First-principles data

crystal; symmetry; functional; N_5d(EF) of Er in states/(eV·Er atom); N_4s(EF) of Ge in states/(eV·Ge atom); N_4p(EF) of Ge in states/(eV·Ge atom); N_2p(EF) of C in states/(eV·C atom)
C1 Er5 Ge3; No. 193; r2SCAN; 0.66; 0.008; 0.64; 0.74